First-principles data

| formula | space group | case | method | spatial walk-off in the optimum phase-matching direction for SHG of 1064 nm light [degrees] | Δn at 1064 nm | shortest wavelength generated by phase-matched frequency doubling [nm] |
|---|---|---|---|---|---|---|
| KBS3 | Cc | wavelength: 1064 | crystal optics for second-harmonic generation (r2SCAN's bands, shifted to HSE06's gap) | 9.2 | 0.324 | 390 |
| Pb2(PF6)F3 | P321 | wavelength: 1064 | crystal optics for second-harmonic generation (r2SCAN+rVV10's bands, shifted to HSE06's gap) | 0.6 | 0.021 | 469 |
| SrPbTi2O6 | Pmc21 | wavelength: 1064 | crystal optics for second-harmonic generation (r2SCAN's bands, shifted to HSE06's gap) | 0.5 | 0.088 | 497 |
| Rb2ZnTiO4 | I-4 | wavelength: 1064 | crystal optics for second-harmonic generation (r2SCAN's bands, shifted to HSE06's gap) | 0.4 | 0.029 | 518 |
| CaZn(SCN)4 | I-4 | wavelength: 1064 | crystal optics for second-harmonic generation (r2SCAN's bands, shifted to HSE06's gap) | 5.7 | 0.375 | 278 |
| Li2Al2SiS6 | Cc | wavelength: 1064 | crystal optics for second-harmonic generation (r2SCAN's bands, shifted to HSE06's gap) | 0.1 | 0.058 | 504 |